Computed values

[BEEF-vdW] TaNa2RbSe4 [#121], (100)-oriented surface, slab thickness = 3.8 Å (remark: doubtful: it includes the strain energy of another functional's geometry): surface energy σ = 0.26 J/m²
[r2SCAN] Ni3Ir [#123], (110)-oriented surface, slab thickness = 9.2 Å: surface energy σ = 2.55 J/m²
[BEEF-vdW] Al3Ni3PtCo [#99], (110)-oriented surface, slab thickness = 10.0 Å (remark: doubtful: it includes the strain energy of another functional's geometry): surface energy σ = 1.82 J/m²
[PBEsol] YAuSi [P63mc], (11-20) surface, 8.5 Å film: surface energy σ = 1.56 J/m²